Q: What does r2SCAN+rVV10 give for I4/mmm Sr4P2O(001) on P41212 SiO2(001)?
A: The shortest distance across is 2.17 Å.

Task: estimate the r2SCAN+rVV10 result for face-centered cubic Pd (110) deposited on orthorhombic MgGeN2 (010).
Answer: shortest distance across 2.05 Å and interface dipole 0.42 eV

Task: estimate the r2SCAN+rVV10 result for cubic TaIr3 (111) deposited on orthorhombic SiS2 (100).
Answer: shortest distance across 2.28 Å and interface dipole 0.38 eV

Q: What does r2SCAN+rVV10 give for cubic Yb (110) deposited on cubic antiperovskite Sr3BiN (110)?
A: The shortest distance across is 3.37 Å and the interface dipole is 0.99 eV.

Q: What does r2SCAN+rVV10 give for tetragonal HfSiS (001) deposited on polar orthorhombic ZrO2 (100)?
A: The shortest distance across is 2.17 Å and the interface dipole is 0.63 eV.

Q: What does r2SCAN+rVV10 give for Pm-3m SrMg(110) on Ia-3 Y2O3(110)?
A: The shortest distance across is 1.99 Å and the interface dipole is 1.62 eV.

Q: What does r2SCAN+rVV10 give for P6422 TaSi2(0001) on P-3m1 HfS2(0001)?
A: The shortest distance across is 2.58 Å and the interface dipole is -0.87 eV.

Task: estimate the r2SCAN+rVV10 result for B2 SmRh (100) deposited on rhombohedral LaAlO3 (01-12).
Answer: shortest distance across 2.17 Å

Task: estimate the r2SCAN+rVV10 result for orthorhombic Pd3S (110) deposited on orthorhombic Ag2GeO3 (011).
Answer: shortest distance across 2.08 Å and interface dipole 0.51 eV

Task: estimate the r2SCAN+rVV10 result for hexagonal Nb3Se4 (10-10) deposited on orthorhombic inverse perovskite Sr3SiO (100).
Answer: shortest distance across 2.69 Å and interface dipole 1.56 eV

Task: estimate the r2SCAN+rVV10 result for hexagonal Hf (10-10) deposited on wolframite-type ZnWO4 (010).
Answer: shortest distance across 2.05 Å and interface dipole -0.24 eV

Q: What does r2SCAN+rVV10 give for body-centered cubic Mo (110) deposited on tetragonal Si3Ge (112) [diamond structure (110)]?
A: The shortest distance across is 2.42 Å and the interface dipole is -0.08 eV.